Calculated properties

With TM, we obtain for tetragonal Rh3 Ru1 Sn8 [No. 89] (remark: doubtful) an energy relative to the composition-weighted average of RuSn₂ and RhSn₂ in their I4/mcm forms of -3.966 meV/atom.